DFT results

r2SCAN predicts that an extra Zr atom in amorphous HfO2 (charge +1, mean over cells' lowest sites) (remark: this method missed its lab check; a learned potential made the glass; charge or spin leaves the guest in some cells) has a distance from Zr to its nearest neighbor of 2.06 Å.
r2SCAN predicts that an Zr atom inserted into amorphous Si$_{3}$N$_{4}$ (charge state q = +2, lowest-energy site per supercell, averaged over supercells) (remark: this method missed its lab check; a learned potential made the glass; the guest binds to a flaw of the glass in some cells) has a distance from Zr to its nearest neighbor of 2.10 Å.